compound; space group; theory; calculated band gap [eV]; lab value
TaLa₃S₇; Cmcm; GGA-PBEsol; 0.86; -
LaCu5; F-43m; AM05; 0.00; LaCu5 (Haucke compound, P6/mmm): band gap = 0 eV (a metal, no gap)